Computed values

According to PET-OMat-S+D3(BJ) (machine-learned potential), kesterite copper zinc tin selenide (I4̄) (+2.25% biaxial strain in (110), no Poisson relaxation) has an energy relative to the unstrained cell of 10.12 meV/atom and a mean in-plane stress, positive in tension of 2.992 GPa.

At the DFT-PBEsol level, In₇AlSb₈ (Amm2) (uniaxial [010] strain of -1%) shows an energy relative to the unstrained cell of 0.463 meV/atom and a uniaxial stress, positive in tension of -0.449 GPa.

At the DFT (r2SCAN) level, KLiCrO₄ (I4̄) (+2% biaxial strain in (001), no Poisson relaxation) shows an energy relative to the unstrained cell of 2.068 meV/atom and a mean in-plane stress, positive in tension of 1.224 GPa.

According to SevenNet-l3i5 (machine-learned potential), Ti₆CSe₂ (C2/m) ((001) in-plane biaxial strain of -1.2%) has an energy relative to the unstrained cell of 2.360 meV/atom and a mean in-plane stress, positive in tension of -2.058 GPa.

According to PET-OMAD-S (machine-learned potential), Ru₄CuAl₅ (P4/mmm) (+3% strain along the [100] axis, no transverse cell relaxation) has an energy relative to the unstrained cell of 9.534 meV/atom and a uniaxial stress, positive in tension of 7.555 GPa.

According to rigid-ion Morse (force field), ZrTi3O8 (Pm) (-1.2% uniaxial strain along [010]) has an energy relative to the unstrained cell of 1.665 meV/atom and a uniaxial stress, positive in tension of -3.726 GPa.

According to PET-OMat-S (machine-learned potential), Ru₄Cu (Immm) ((001) in-plane biaxial strain of +2.4%) has an energy relative to the unstrained cell of 22.15 meV/atom and a mean in-plane stress, positive in tension of 10.55 GPa.

According to SOGGA, LaAg₃Sb₂ (P3̄m1) (+2.25% [11̄00]/[112̄0] shear strain) has an energy relative to the unstrained cell of 1.547 meV/atom and a shear stress of 1.021 GPa.

According to MACE-MPA-0 (machine-learned potential), Ir₄Rh₅Ni (P4/mmm) (uniaxial [001] strain of -1%) has an energy relative to the unstrained cell of 1.397 meV/atom and a uniaxial stress, positive in tension of -3.226 GPa.

According to PET-OMAD-S (machine-learned potential), MgGa₂SSe₃ (P1) (uniaxial [001] strain of -1%) has an energy relative to the unstrained cell of 0.387 meV/atom and a uniaxial stress, positive in tension of -0.511 GPa.

According to DFT-PBEsol, La₄NiO₈ (Cmmm) (uniaxial [001] strain of -1%) has an energy relative to the unstrained cell of 0.649 meV/atom and a uniaxial stress, positive in tension of -1.495 GPa.

At the MACE-MPA-0 (machine-learned potential) level, Sn₂Ge₅Se₇ (R3̄m) ((0001) in-plane biaxial strain of -3%) shows an energy relative to the unstrained cell of 9.195 meV/atom and a mean in-plane stress, positive in tension of -2.059 GPa.